DFT results

MS2 run on Mg12Zn2InGa3 in P-6 finished: average DOS within approximately ±0.4 eV of the Fermi level = 0.386 states/eV per atom
DFT (r2SCAN) run on trigonal AgCu8In3 in P3m1, neutral copper-site vacancy (site 2 of 4), 36-atom supercell finished: average DOS within approximately ±0.4 eV of the Fermi level = 0.304 states/eV per atom
DFT (PBEsol) run on rhombohedral HfTa4VC4 in R-3m finished: average DOS within approximately ±0.4 eV of the Fermi level = 0.333 states/eV per atom
HISS run on tetragonal ScRhPtSn in I-4m2 finished: average DOS within approximately ±0.4 eV of the Fermi level = 0.195 states/eV per atom
DFT-LDA run on orthorhombic Y2Ir4RhB4 in Fmmm finished: average DOS within approximately ±0.4 eV of the Fermi level = 0.282 states/eV per atom
DFT (PBEsol) run on orthorhombic W2Ti3V3Si8 in Pmm2, molybdenum substituting for tungsten (next to 6 Si, 2 Ti and 4 W), sublattice concentration 1/4 finished: average DOS within approximately ±0.4 eV of the Fermi level = 0.580 states/eV per atom
DFT (PBEsol) run on trigonal MoN (molybdenum mononitride) in P3m1 finished: average DOS within approximately ±0.4 eV of the Fermi level = 0.545 states/eV per atom
rev-vdW-DF2 run on orthorhombic SrMg4Zn in Pmma, neutral zinc-on-magnesium antisite (next to 2 Zn), 24-atom supercell finished: average DOS within approximately ±0.4 eV of the Fermi level = 0.501 states/eV per atom
DFT (PBEsol) run on Ti5TaC5 in P-1, neutral C vacancy (site 3 of 3), 33-atom cell (remark: doubtful: it relaxed to a cell whose proportions differ from the given one's by over 8%) finished: average DOS within approximately ±0.4 eV of the Fermi level = 0.361 states/eV per atom
GAM run on rhombohedral Mg4Pd3Au in R-3m, neutral magnesium-site vacancy (14-fold site), 32-atom supercell finished: average DOS within approximately ±0.4 eV of the Fermi level = 0.366 states/eV per atom
r2SCAN+SOC run on hexagonal CaPd3Au2 in P6/mmm, strontium substituting for calcium, sublattice concentration 1/6 finished: average DOS within approximately ±0.4 eV of the Fermi level = 0.532 states/eV per atom
TM run on NiAl2O4 in I41/amd, Pd substituting for Al, 1 in 8 finished: average DOS within approximately ±0.4 eV of the Fermi level = 0.193 states/eV per atom, spin polarization near the Fermi level = -92.86 %, net μ_spin per cell = 7 μ_B, largest local spin magnetic moment μ_spin = 1.617 μ_B
DFT (r2SCAN) run on W2TiSi2C5 in R3m, neutral Ti-on-W antisite (site 2 of 2), 40-atom cell finished: average DOS within approximately ±0.4 eV of the Fermi level = 0.342 states/eV per atom
hybrid DFT (HSE06) run on monoclinic In2GaSbP2 in C2/m finished: average DOS within approximately ±0.4 eV of the Fermi level = 0.308 states/eV per atom, mixing energy relative to In2GaSb3 and In2GaP3 in the C2/m structure = 4.698 meV per atom
DFT (PBEsol) run on tetragonal Hf4ZrCu in P4/mmm finished: average DOS within approximately ±0.4 eV of the Fermi level = 1.033 states/eV per atom
optPBE-vdW run on Y2IrRh in Fm-3m finished: average DOS within approximately ±0.4 eV of the Fermi level = 0.417 states/eV per atom
optB88-vdW run on CaZn2Al2 in I4/mmm, neutral Ca vacancy, 25-atom cell finished: average DOS within approximately ±0.4 eV of the Fermi level = 0.386 states/eV per atom
DFT (PBEsol) run on tetragonal WNi9Sn2 in P4/mmm, zinc substituting for tin, sublattice concentration 1/8 finished: average DOS within approximately ±0.4 eV of the Fermi level = 0.730 states/eV per atom
TM run on cubic V6RhCu in Pm-3, neutral rhodium-site vacancy, 32-atom supercell finished: average DOS within approximately ±0.4 eV of the Fermi level = 1.187 states/eV per atom
optB88-vdW run on C15 ZrCo2 in Fd-3m, lanthanum substituting for zirconium, sublattice concentration 1/8 finished: average DOS within approximately ±0.4 eV of the Fermi level = 1.247 states/eV per atom
GFN1-xTB (tight binding) run on tetragonal AgCu2I4 in I-4, tellurium substituting for iodine, sublattice concentration 1/20 finished: average DOS within approximately ±0.4 eV of the Fermi level = 1.284 states/eV per atom
DFT (PBEsol) run on Ti4GaGeN2 in P-6m2 finished: average DOS within approximately ±0.4 eV of the Fermi level = 0.479 states/eV per atom
hybrid DFT (HSE06) run on orthorhombic Sr5Pb3F in Fmmm, neutral lead-site vacancy (9-fold site), 36-atom supercell finished: average DOS within approximately ±0.4 eV of the Fermi level = 0.443 states/eV per atom
hybrid DFT (HSE06) run on tetragonal TiCu3Zn4 in P4/mmm, palladium substituting for copper (site 3 of 3), sublattice concentration 1/12 finished: average DOS within approximately ±0.4 eV of the Fermi level = 0.416 states/eV per atom